First-principles data

Task: estimate the r²SCAN result for WNiRhPt (I$\bar{4}$m2).
Answer: number of 5d electrons per platinum atom in filled states 8.8 and centroid of the occupied Pt 5d PDOS (E$_F$ = 0) -4.56 eV

Q: What does r²SCAN give for Ce$_4$ThN$_5$H$_4$ (I$\bar{4}$)?
A: The m$_e$* in the ab plane is 27 mₑ and the effective electron mass in the c direction is 16 mₑ.

Task: estimate the r²SCAN result for Sc$_6$FeSb$_2$ (P$\bar{6}$2m).
Answer: CIE L* 72, a* (CIELAB colour) 2, b* 3 and CIELAB chroma C* 4

Task: estimate the r2SCAN+rVV10 result for Mg2ZnBi2 (Ibam).
Answer: enthalpy of formation -0.15 eV per atom